- Si dangling bond backed by two Si and one O, with the dangling-bond Si swapped for P, near the HfSiO₄ interface on Si(001), 0.7 Å deep in Si, interface 1, top HfSiO₄/Si(001) interface: r2SCAN (remark: one site in one model; not checked against measurements) passivation reaction energy (negative if exothermic) exchanging atoms with black P and Si (Fermi level at mid-gap of Si) -0.42 eV